KTaWMoSe6 (P-6), no spin / r²SCAN+rVV10 / crystal density 6.46 g cm⁻³ / E_coh 4.88 eV/atom
Bi2 Ni1 O4 (P42/mbc, #135) / r2SCAN meta-GGA / crystal density 8.15 g cm⁻³ / energy relative to competing phases 34 meV/atom / E_coh 4.16 eV/atom
Ir1 Li1 O6 Sr2 (I4/m, #87) / r2SCAN meta-GGA / crystal density 6.47 g cm⁻³ / energy relative to competing phases -21 meV/atom / E_coh 4.95 eV/atom
Be10 C4 Mg1 N2 (R-3m, #166) / r2SCAN meta-GGA / crystal density 2.66 g cm⁻³ / energy relative to competing phases 10 meV/atom / E_coh 5.24 eV/atom
Si3 W5 (P4/nmm, #129) / DFT-LDA / crystal density 14.75 g cm⁻³ / energy relative to competing phases 4 meV/atom / DOS(EF) 0.25 per eV per atom [lab value: Si3 W5 (I4/mcm): density 14.5 g/cm³]
Te3 Y2 (C2/m, #12) / r²SCAN+D4 / crystal density 5.33 g cm⁻³ / energy relative to competing phases 57 meV/atom
N1 U1 (R-3m, #166) / r2SCAN meta-GGA / crystal density 14.14 g cm⁻³ / energy relative to competing phases -113 meV/atom / E_coh 6.64 eV/atom / DOS(EF) 0.60 per eV per atom [lab value: N1 U1 (Fm-3m): cohesive energy 1286 kJ/mol (heats of formation); N1 U1 (cubic, Fm-3m): density 14.3 g/cm³]
As2 Cs1 Ru4 Si2 (P4/mmm, #123) / r2SCAN meta-GGA / crystal density 7.21 g cm⁻³ / E_coh 4.99 eV/atom / DOS(EF) 0.804 per eV per atom
InZr2S3 (P-6m2) / r2SCAN meta-GGA / crystal density 5.26 g cm⁻³ / E_coh 5.23 eV/atom / DOS(EF) 0.628 per eV per atom
NaCuTe (P63/mmc) / r2SCAN meta-GGA / crystal density 4.96 g cm⁻³ / energy relative to competing phases 18 meV/atom / E_coh 3.01 eV/atom
B6 N5 (C2/m, #12) / r2SCAN meta-GGA / crystal density 2.10 g cm⁻³ / energy relative to competing phases 118 meV/atom / E_coh 6.69 eV/atom / DOS(EF) 0.03 per eV per atom
Sm2 Te3 (Pnma, #62) / r2SCAN meta-GGA / crystal density 7.10 g cm⁻³ / energy relative to competing phases -59 meV/atom [lab value: density 7.31 g/cm³ (orthorhombic)]